Crystal, Symmetry, Method, ρ_calc [g cm⁻³], E_hull (compound itself excluded from the hull) [meV atom⁻¹], Cohesive energy Ec [eV per atom]
Zn₂Sn₂SbP₃, C2, r²SCAN, 4.92, 34, 2.97